First-principles data

r²SCAN run on (041) Ba4InIrO8 surface in Cmmm, terminated by BaO over 2 O finished: work function φ = 2.99 eV